First-principles data

## a-GaZnO (Ga:Zn = 1:1), Zn atom (bonded to 3 O and 1 H; to 4 O without the defect; 1.67 Å from the defect) at an O vacancy holding two H (charge 0; as two H on metals; the missing O was bonded to 2 Ga and 1 Zn; nearest metals Ga at 1.7 Å, Ga at 2.9 Å, Ga at 3.1 Å, Zn at 3.6 Å and Ga at 3.7 Å)
LAK on r2SCAN geometries results
remark: such values missed their lab check; a learned potential made the glass; includes a lasting rearrangement of the glass
quadrupole coupling C_Q of ⁶⁷Zn: 11.8 MHz

## polar Pca2₁ phase of Hf0.75Zr0.25O2 with 3.12 cat.% Si, stress-free boundary conditions, one quasirandom Hf23Zr8SiO64 simulation cell, whole-cell polarization switching that swaps polar and spacer layers
r2SCAN+rVV10 results
remark: not checked against measurements
energy of the reversed state relative to the start, with the dopants left in place: -1.4 meV per formula unit
spontaneous polarization (half the charge switched along c): 48.7 μC/cm²

## quartz (SiO2) (P3_221), Mg_Si–P_Si, overall spin moment 0 μB when the defect charge is +1, 1 μB when it is 0, metastable arrangement when it is 0
r2SCAN results
remark: it has rearranged away from the named sites; the spin is unsure; one charge would lose its carrier to a band
mass-weighted displacement ΔQ between the charge states (+1/0): 12.10 amu^½ Å
largest displacement of an atom between the charge states (+1/0): 1.20 Å

## MgO, point defect Tc_Mg, charge 0, spin 1/2, about D4h symmetry, nucleus: Tc with 6 O at 2.15 to 2.21 Å, part of the defect and with the most spin
HSE06 results
net spin on the atom (in its Voronoi cell): 0.834 electrons
net s spin on the atom (in its PAW sphere): 0.003 electrons
net p spin on the atom (in its PAW sphere): 0.002 electrons
net d spin on the atom (in its PAW sphere): 0.755 electrons
net f spin on the atom (in its PAW sphere): 0.001 electrons

## β-Si3N4(0001) functionalized with NH2 at 6.0/nm² and NH at 6.0/nm², band of the Si-N stretch of NH2 bonded to Hf and Si (4 modes per cell) at the reacting site after the step N-H* + HfCl4 → N-HfCl3* + HCl, simulation cell of 1.5 nm²
rev-vdW-DF2 results
remark: the product may have lower forms
mean length of the stretching bonds: 1.770 Å

## Ir(MeCp)(cod) adsorbed on Ir(111) precovered with 3.7 N per nm², 1.61 nm² cell, cod: 1,5-cyclooctadiene
RPBE//rev-vdW-DF2 results
remark: the same calculation in rev-vdW-DF2 missed its lab check on clean surfaces
adsorption energy (negative if bound): 0.11 eV
change in adsorption energy from the clean surface (positive if weaker): -0.33 eV

## aqueous reaction Si(NH2)3-NH2 + F⁻ (Si–N cleavage, SiN_x cluster model), 4 extra explicit H2O, [etchant] = 1 M, associative pathway
ωB97M-V/C-PCM//B3LYP-D4 results
remark: this method missed its lab check; ωB97M-V's Si-N barriers are far below those from measured etch rates
Gibbs energy barrier at 25 °C (largest rise from the reactants or any minimum reached first): 61.3 kJ/mol
log10 of the Eyring rate per bond in s⁻¹ (25 °C, 1 mol/L of etchant): 2.1

## silicon dangling bond back-bonded to three silicon atoms near the interface of HfO2 with Si(001), 0.7 Å into the Si from interface 2, the lower (001) face of Si against HfO2, total charge 0, reaction: Si-H + H′2 → Si-H′ + HH′
HSE06 results
remark: one path at one site in one model; this method missed its lab check
forward barrier: 1.74 eV
reverse barrier: 1.42 eV
reaction energy (final less initial state): 0.32 eV

## bare Pt(111) surface, ordered monolayer of the amine C12H27N (R-NH2 → RNH2*, R = dodecyl), 3.75 molecules/nm², 1 per cell
rev-vdW-DF2 results
remark: this kind of calculation missed its lab check; such tilts were far too large
tilt of the tails from the surface normal: 49 degrees

## amorphous phase of In-Ga-Zn-O with 2:1:1 cation stoichiometry, O atom (bonded to 1 In, 1 Ga and 1 Zn; 2.97 Å from the defect) at an O vacancy with one H 2.6 Å away (charge -1; as H on metal; the missing O was bonded to 2 In and 2 Zn; the metals nearest to the vacant site are Zn at 1.6 Å, In at 1.9 Å, In at 2.1 Å, Zn at 2.5 Å and Zn at 3.5 Å)
r2SCAN results
remark: not checked against measurements; a learned potential made the glass; metals trap two of the electrons, and in HSE06 such forms are almost never as stable as charge +1; without the cell's charged background, about 0.2 eV higher per unit of positive charge; with the core hole its sign may differ
initial-state O 1s binding-energy shift (relative to its element's mean in the defect-free film): -0.28 eV
initial-state O 1s binding-energy shift (relative to the same atom without the defect): 0.10 eV

## amorphous phase of In-Ga-Zn-O with 3:2:1 cation stoichiometry, Ga atom (bonded to 4 O; 3.05 Å from the defect) at interstitial H (charge -1; as H on metal; nearest metals In at 1.8 Å, Ga at 2.0 Å, Zn at 2.0 Å, Ga at 2.8 Å and Ga at 3.1 Å)
r2SCAN results
remark: such values missed their lab check; a learned potential made the glass; usually not the lowest form at this charge; the sign means little, as η is near 1
quadrupole coupling C_Q of ⁷¹Ga: -19.7 MHz
field-gradient asymmetry η: 0.98

## GaN with Si3N4 films on its polar faces, N atom (bonded to 3 Si at 1.71 to 1.80 Å; 0.0 Å from the defect's centre; 3.2 Å into the amorphous Si3N4 from the interface at the Ga face (0001) of GaN) at an N dangling bond (backed by two Si) (charge -1; 3.2 Å into the amorphous Si3N4 from the interface at the Ga face (0001) of GaN) in a stack
HSE06 ΔSCF results
remark: atoms' shifts narrowly missed their lab check; one small model of the interface; the defect has rebonded away from its first site
core-level N 1s binding-energy shift (relative to the same atom without the defect): -0.97 eV